[HSE06 ΔSCF] SiO2/Si0.75Ge0.25(110) strained to Si, O atom (bonded to 2 Si at 1.61 Å with an angle of 146°; 3.5 Å from the defect's centre; 5.0 Å into the amorphous SiO2 from the interface) at an O vacancy (charge 0; 3.4 Å into the amorphous SiO2 from the interface) in a stack (remark: atoms' shifts narrowly missed their lab check; one small model of the interface): core-level O 1s binding-energy shift (relative to the mean line inside the amorphous SiO2 without the defect) = -0.19 eV
[HSE06 ΔSCF on r2SCAN geometries] α-quartz SiO2 [P3221, no. 154], boron dopant on a silicon site adjacent to a magnesium dopant on a silicon site, charge -1, atom: O with 1 O at 1.57 Å, 1 Si at 1.82 Å and 1 Mg at 1.92 Å, part of the defect (remark: such values missed their lab check): core-level O 1s binding-energy shift (relative to the perfect crystal) = -0.47 eV
[r2SCAN ΔSCF] amorphous Ga-Zn-O with Ga:Zn = 1:2, O atom (neighbours Zn at 1.87 Å (which has 4 O), Zn at 1.88 Å (4 O), Zn at 1.93 Å (4 O); 2.84 Å from the defect) at an O vacancy with one H 3.9 Å away (charge -1; as H on metal; the missing O was bonded to 4 Zn; the metals nearest to the vacant site are Zn at 1.6 Å, Zn at 1.8 Å, Zn at 1.9 Å, Zn at 2.1 Å and Zn at 2.9 Å) (remark: not checked against measurements; a learned potential made the glass; it may ionize in a larger cell; metals trap two of the electrons, and in HSE06 such forms are almost never as stable as charge +1; without the cell's charged background, about 0.2 eV higher per unit of positive charge): core-level O 1s binding-energy shift (relative to its element's mean in the defect-free film) = -0.80 eV
[HSE06 ΔSCF on r2SCAN geometries] In-Ga-Zn oxide (amorphous, 1:3:6 metal atomic ratio), O atom (neighbours Ga at 1.93 Å (which has 4 O), Zn at 1.97 Å (4 O), Zn at 1.99 Å (3 O), In at 2.16 Å (5 O); 2.54 Å from the defect) at an O vacancy (charge +2; the missing O was bonded to 1 Ga and 3 Zn; nearest metals Zn at 2.0 Å, Zn at 2.5 Å, Zn at 2.8 Å, Zn at 2.8 Å and Ga at 3.0 Å) (remark: not checked against measurements; a learned potential made the glass; includes a lasting rearrangement of the glass; without the cell's charged background, about 0.2 eV higher per unit of positive charge): core-level O 1s binding-energy shift (relative to its element's mean in the defect-free film) = 1.23 eV
[r2SCAN ΔSCF] a-InGaZnO4 (cooling rate 3 K/ps), O atom (neighbours Ga at 1.87 Å (which has 3 O), Ga at 1.89 Å (4 O), Zn at 2.05 Å (4 O); 2.21 Å from the defect) at an O vacancy holding one H (charge -1; as H on metal; the missing O was bonded to 1 In, 1 Ga and 1 Zn; nearest metals Zn at 1.7 Å, In at 2.0 Å, Ga at 2.6 Å, Ga at 3.4 Å and Ga at 3.6 Å) (remark: not checked against measurements; a learned potential made the glass; metals trap two of the electrons, and in HSE06 such forms are almost never as stable as charge +1; without the cell's charged background, about 0.2 eV higher per unit of positive charge): core-level O 1s binding-energy shift (relative to its element's mean in the defect-free film) = -0.30 eV
[LAK ΔSCF on r2SCAN geometries] amorphous In-Ga-O with In:Ga = 3:1, O atom (of a hydroxyl; neighbours Ga at 1.85 Å (which has 4 O), In at 2.27 Å (6 O), In at 2.40 Å (6 O); H at 0.977 Å; 0.98 Å from the defect) at interstitial H (charge -1; as a hydroxyl; nearest metals Ga at 2.3 Å, In at 2.6 Å, In at 2.8 Å, Ga at 3.0 Å and In at 3.3 Å) (remark: a learned potential made the glass; the structure isn't a minimum in HSE06; it may ionize in a larger cell; metals trap two of the electrons, and in HSE06 such forms are almost never as stable as charge +1; includes a lasting rearrangement of the glass; without the cell's charged background, about 0.2 eV higher per unit of positive charge): core-level O 1s binding-energy shift (relative to its element's mean in the defect-free film) = 2.01 eV
[r2SCAN ΔSCF] monoclinic HfO2, lanthanum dopant on a hafnium site adjacent to hydrogen at an interstitial site, charge 0, atom: O with 1 H at 0.98 Å, 2 Hf at 2.18 to 2.20 Å, 1 La at 2.50 Å and 1 O at 2.57 Å, 1.0 Å from the defect (remark: such values missed their lab check): core-level O 1s binding-energy shift (relative to the same site in the perfect crystal) = 1.98 eV, core-level O 1s binding-energy shift (relative to the mean over O's sites in the perfect crystal) = 1.73 eV, initial-state part of the O 1s shift (relative to the same site in the perfect crystal) = 1.30 eV, final-state (screening) part of the O 1s shift (relative to the same site in the perfect crystal) = 0.68 eV
[HSE06 ΔSCF on r2SCAN+rVV10 geometries] (0001) face of hexagonal-phase La2O3 after hydroxylation, with OH at an areal density of 10.0 nm⁻², O atom (in C8H20N2OTa; bonded to H and Ta; accepting an H bond from O) of the adsorbed product of the step O-Ta(NtBu)(NEt2)2* + H2O → O-Ta(NtBu)(NEt2)(OH)* + HNEt2 (earlier: Ta(NtBu)(NEt2)3 binds at O-H and loses NEt2 as HNEt2), θ = 0.83 nm⁻² (remark: not checked against measurements; one of several forms of this termination; the surface is metastable, as it has a lower form; the product may have lower forms; a little less sure, as it converged slowly): core-level O 1s binding-energy shift (relative to O bonded to 2 H in gaseous H2O) = -4.56 eV